Relaxed structures from a DFT study of the aqueous cleavage of the Si-Si bond of Si(OH)F-Si on an edge of a ten-atom cage cut from silicon and capped with H, as on a (100) face (a cluster model of silicon) by NH2O⁻; 3 further explicit waters

They can include metastable forms and fragments. Learned potentials proposed many of the starting structures.

The reactants' complex (1 F, 23 H, 1 N, 5 O and 10 Si atoms, charge -1, singlet), relaxed in B3LYP-D4 in a continuum of water:
40
pbc="F F F"
O -1.592 0.269 1.144
Si -0.982 0.786 -0.234
F -1.985 1.927 -0.896
Si -0.825 -0.909 -1.876
Si -0.117 0.013 -3.914
Si 1.964 1.066 -3.644
Si 3.536 -0.52 -2.922
Si 2.848 -1.443 -0.877
Si 0.765 -2.485 -1.175
Si 2.678 0.272 0.718
Si 1.107 1.869 0.018
Si 1.808 2.766 -2.034
O -0.44 0.899 3.424
N -1.234 0.396 4.498
O -4.037 1.077 2.045
O -3.532 -1.1 3.866
O -2.492 -2.202 1.483
H -0.914 0.633 2.579
H -2.144 -1.584 -2.063
H 0.004 -1.045 -4.957
H -1.118 1.006 -4.398
H 2.403 1.648 -4.946
H 4.869 0.126 -2.764
H 3.673 -1.598 -3.942
H 3.851 -2.45 -0.422
H 0.905 -3.567 -2.19
H 0.336 -3.12 0.102
H 4.016 0.904 0.896
H 2.275 -0.304 2.031
H 1.018 2.957 1.037
H 0.84 3.803 -2.492
H 3.136 3.426 -1.891
H -1.497 1.211 5.062
H -0.595 -0.15 5.085
H -3.157 0.865 1.644
H -4.104 0.398 2.747
H -2.711 -0.585 4.1
H -3.261 -1.61 3.072
H -2.143 -1.283 1.294
H -3.151 -2.365 0.791

The products' complex (1 F, 23 H, 1 N, 5 O and 10 Si atoms, charge -1, singlet), relaxed in B3LYP-D4 in a continuum of water:
40
pbc="F F F"
O -1.813 -1.853 1.502
Si -1.228 -1.566 0.068
F -2.189 -2.27 -1.069
Si 0.953 -2.3 -0.34
Si 2.412 -1.478 1.299
Si 2.787 0.824 1.069
Si 3.734 1.187 -1.048
Si 2.2 0.569 -2.713
Si 1.674 -1.707 -2.491
Si 0.331 1.998 -2.627
Si 0.273 3.25 -0.64
Si 0.842 2.128 1.342
O -1.175 0.047 -0.396
N -2.399 0.791 -0.259
O -4.958 -0.458 0.035
O -4.327 -2.518 1.851
O -0.908 -0.979 3.836
H -1.051 3.92 -0.493
H 0.942 -3.791 -0.247
H 1.866 -1.775 2.654
H 3.726 -2.173 1.188
H 3.771 1.241 2.112
H 4.981 0.382 -1.181
H 4.1 2.622 -1.209
H 2.846 0.747 -4.048
H 2.901 -2.485 -2.829
H 0.628 -2.076 -3.485
H 0.486 2.982 -3.739
H -0.94 1.271 -2.874
H 1.291 4.328 -0.805
H 1.161 3.179 2.353
H -0.286 1.333 1.885
H -2.445 1.365 -1.105
H -2.239 1.437 0.521
H -4.059 -0.059 -0.065
H -4.826 -1.182 0.686
H -3.352 -2.286 1.752
H -4.552 -2.29 2.765
H 0.057 -1.055 3.808
H -1.212 -1.3 2.938

An intermediate (1 F, 23 H, 1 N, 5 O and 10 Si atoms, charge -1, singlet), relaxed in B3LYP-D4 in a continuum of water:
40
pbc="F F F"
O 2.861 0.939 -0.889
Si 1.183 0.727 -0.672
F 0.914 1.707 -2.128
Si -0.072 2.267 0.622
Si -1.685 3.252 -0.766
Si -3.024 1.597 -1.76
Si -4.149 0.472 -0.034
Si -2.584 -0.555 1.382
Si -1.222 1.115 2.314
Si -1.362 -2.102 0.104
Si -0.179 -0.983 -1.586
Si -1.786 0.011 -2.975
O 1.545 -0.396 0.713
N 2.392 0.068 1.769
O 4.425 -1.359 -1.23
O 2.595 -2.863 0.302
O 3.102 -2.27 3.093
H 3.069 1.573 -1.591
H 0.736 3.358 1.252
H -2.591 4.148 0.011
H -1.046 4.094 -1.816
H -4.032 2.241 -2.655
H -5.068 -0.555 -0.602
H -4.985 1.434 0.741
H -3.311 -1.271 2.474
H -2.092 2.034 3.104
H -0.268 0.496 3.279
H -2.341 -3.067 -0.479
H -0.46 -2.888 0.989
H 0.592 -1.99 -2.379
H -1.163 0.653 -4.166
H -2.752 -1.004 -3.49
H 3.168 0.575 1.331
H 1.859 0.758 2.31
H 2.114 -2.001 0.424
H 3.914 -0.526 -1.13
H 1.962 -3.459 -0.127
H 3.868 -2.015 -0.76
H 2.873 -1.375 2.712
H 3.002 -2.842 2.31

An intermediate (1 F, 23 H, 1 N, 5 O and 10 Si atoms, charge -1, singlet), relaxed in B3LYP-D4 in a continuum of water:
40
pbc="F F F"
O -0.637 2.347 0.655
Si -1.767 1.777 -0.366
F -3.039 2.768 -0.184
Si -2.465 -0.432 -0.083
Si -1.291 -1.844 -1.557
Si 0.524 -2.98 -0.608
Si -0.266 -4.025 1.336
Si -0.669 -2.366 2.941
Si -2.443 -1.013 2.203
Si 1.293 -1.111 3.245
Si 1.662 0.219 1.34
Si 2.286 -1.499 -0.142
O -1.174 2.075 -1.903
N -2.117 1.684 -2.935
O 0.898 4.678 0.102
O 1.465 1.544 -2.614
O 2.984 3.347 -1.216
H 0.112 1.687 0.901
H -3.894 -0.436 -0.517
H -2.28 -2.842 -2.06
H -0.85 -1.042 -2.732
H 0.936 -4.023 -1.598
H 0.753 -4.983 1.856
H -1.498 -4.813 1.041
H -1.136 -3.011 4.207
H -3.725 -1.733 2.457
H -2.498 0.249 2.996
H 1.06 -0.275 4.466
H 2.349 -2.094 3.657
H 3.056 0.728 1.666
H 3.453 -2.357 0.245
H 2.671 -0.949 -1.486
H -2.278 2.547 -3.463
H -1.575 1.069 -3.549
H 0.317 3.923 0.322
H 1.657 4.259 -0.364
H 1.674 0.647 -2.307
H 0.537 1.702 -2.332
H 3.444 3.892 -1.872
H 2.472 2.686 -1.747

A reactant or product on its own (1 F, 18 H, 1 N, 2 O and 10 Si atoms, singlet), relaxed in B3LYP-D4 in a continuum of water:
32
pbc="F F F"
N 0.237 -0.708 3.289
O 0.56 -0.089 2.018
Si 0.995 1.502 2.092
O -0.101 2.423 2.889
F 2.289 1.64 3.056
Si 1.531 2.142 -0.081
Si -0.423 2.744 -1.232
Si -1.744 0.864 -1.694
Si -2.484 -0.159 0.299
Si -1.694 -2.362 0.497
Si 0.578 -2.728 0.016
Si 1.351 -1.402 -1.769
Si -0.48 -0.613 -3.007
Si 2.711 0.395 -1.111
H 0.649 -1.642 3.209
H -0.779 -0.844 3.26
H -1.009 2.475 2.55
H 2.414 3.335 0.063
H -0.03 3.407 -2.506
H -1.181 3.728 -0.41
H -2.939 1.312 -2.467
H -3.973 -0.216 0.254
H -2.118 0.672 1.475
H -2.022 -2.903 1.847
H -2.466 -3.16 -0.498
H 1.435 -2.589 1.22
H 0.685 -4.147 -0.432
H 2.188 -2.268 -2.651
H -0.008 0.092 -4.232
H -1.323 -1.764 -3.435
H 3.376 0.942 -2.326
H 3.775 -0.081 -0.184
